First-principles data

VPtS2Te2 (space group P2/m) was studied in rev-vdW-DF2, where its net magnetic moment equals 0.25 μB per atom.